DFT results

| Formula | Case | Theory | Remark | ¹⁷O quadrupolar coupling constant C_Q [MHz] |
|---|---|---|---|---|
| a-In–Ga–Zn–O with cation ratio In:Ga:Zn = 5:1:3 | O atom (bonded to 4 In; 3.62 Å from the defect) at interstitial H (charge +1; as a hydroxyl; nearest metals Zn at 2.6 Å, In at 2.6 Å, In at 2.7 Å, In at 2.7 Å and In at 2.8 Å) | LAK on r2SCAN geometries | such values missed their lab check; a learned potential made the glass | 3.42 |